Computed values

monoclinic GeRhSe4 in C2/m, no. 12; r2SCAN+rVV10; absorptive part ε2 of the interband dielectric function averaged from 800 to 2500 nm: 15
HfZnGa in P-6m2; DFT (r2SCAN); absorptive part ε2 of the interband dielectric function averaged from 800 to 2500 nm: 21